Simulation summary

crystal  method  remark  result
BiTi8O7 (010)/BeO (10-10) interface  r2SCAN+rVV10  this method failed a lab check: work of separation  work of separation 0.52 J/m²
interface of AlAs0.5P0.5 with GaAs0.25P0.75, coherently strained to (001)-oriented GaP  HSE06 with spin–orbit coupling  -  electron barrier from the first layer into the second 0.553 eV; hole barrier from the first layer into the second -0.418 eV; calculated first layer's gap 1.852 eV; calculated second layer's gap 1.987 eV